Simulation summary

[HISS] IrAsTe [P2_13], (001) surface plane, 15.4 Å film: E_vac − E_CBM = 4.36 eV
[DFT (PBEsol)] CsCl-type AlNi, point defect Sb(Al), 1 in 16: density of states within about 0.4 eV of the Fermi energy = 0.411 states/eV per atom
[HSEsol] GaNi2Hf2, (101) surface slab, about 12 Å thick (on the ordered crystal's own axes), with Co for the outermost Ni: density of states within about 0.2 eV of the Fermi energy = 0.470 states/eV per atom
[DFT (PBEsol)] Pd2TeSe6 [P-31m], (11-20) surface plane, 13.4 Å film: density of states within about 0.2 eV of the Fermi energy = 0.268 states/eV per atom
[vdW-DF-cx] LaAg4Zn8 [C2/m], neutral Zn vacancy (site 4 of 4), 26-atom cell, from the pure elements (remark: doubtful: it includes the strain energy of another functional's geometry): defect formation energy = 0.74 eV
[r2SCAN meta-GGA] SnCdAs2 [P-4m2], neutral point defect Vac(Cd), 32-atom cell (remark: doubtful: the moment doesn't fit the electron count, so bands are partly filled on this k-mesh): net μ_spin per cell = 0.701 μ_B, maximum site-projected spin moment = 0.067 μ_B
[SevenNet-l3i5 (machine-learned potential)] Al2In5PAs6 [Imm2], point defect Hf(In) (site 2 of 5), 1 in 10: substitution energy = -0.32 eV
[HSE06 hybrid DFT] MgBa2P2 [Cmc2_1]: lattice parameter along the a axis = 4.470 Å, lattice parameter b = 16.94 Å, c = 8.036 Å, crystallographic density Dx = 3.940 g/cc, ⟨dNN⟩ = 2.851 Å, shortest interatomic contact = 2.628 Å
[EAM (force field)] Cu4Au5 [I4/mmm] (remark: doubtful: it relaxed to a cell whose proportions differ from the given one's by over 8%): C44 = 56.84 GPa, Hill-averaged Poisson ratio = 0.388, polycrystalline longitudinal elastic wave velocity vl = 3.493 km/s, transverse elastic wave velocity in the polycrystal = 1.496 km/s, Debye characteristic temperature from elastic data = 204.9 K
[DFT (PBEsol)] AlNiPt2Co2 [P4mm], (110) surface plane, 7.6 Å film (remark: doubtful): spin polarisation in the vicinity of the Fermi level = -46.61 %
[HISS+SOC] Ca2GeS4 [Fddd], (010) surface plane, 12.1 Å film: calculated band gap = 3.78 eV
[DFT (PBEsol)] ZnAu2Ni [P4/mmm] (remark: doubtful): density of states within about 0.4 eV of the Fermi energy = 0.430 states/eV per atom